1. BiInSbTe [P-1]: LDA (remark: doubtful: it includes the strain energy of another functional's geometry) alloy formation enthalpy from the P-1 parent compounds InSb2Te and InBi2Te -11.97 meV atom⁻¹